Q: What does r²SCAN give for TiWN [#157] (biaxially strained by +2.4% in the (0001) plane, cell otherwise fixed)?
A: The density of states within about 0.2 eV of the Fermi energy is 0.430 states/eV per atom.